Calculated properties

Cd5HgTe6 (P3m1) by r2SCAN+D4 -> directionally averaged hole effective mass (harmonic mean) 0.188 m_0
CsVCl6 (F-43m, cubic) by AM05 (remark: doubtful) -> directionally averaged hole effective mass (harmonic mean) 3.241 m_0
Cu2TeI5Br (P1, triclinic) by r2SCAN+rVV10 (remark: doubtful) -> directionally averaged hole effective mass (harmonic mean) 0.648 m_0
YGa4BN6 (P3m1, trigonal) by HSE06 (remark: doubtful) -> directionally averaged hole effective mass (harmonic mean) 1.071 m_0
ordered PbSnSe1.5Te0.5 (Cm, monoclinic) by r2SCAN -> directionally averaged hole effective mass (harmonic mean) 0.180 m_0, max. Γ phonon freq. (computed cell) 141.5 cm-1
ordered Mg0.5Cd0.25Hg0.25Te (P3m1, trigonal) by PBEsol -> directionally averaged hole effective mass (harmonic mean) 0.168 m_0, Hill shear modulus 12.29 GPa, Hill-averaged Young's modulus 33.34 GPa, elastic stiffness c11 56.74 GPa, elastic stiffness c12 32.72 GPa
Sr2Ge (Fm-3m) by PBEsol (remark: doubtful: the gap is so narrow that the bands may be inverted) -> directionally averaged hole effective mass (harmonic mean) 0.485 m_0
LiScSSe (Cc, monoclinic) by PBEsol (remark: doubtful) -> directionally averaged hole effective mass (harmonic mean) 2.966 m_0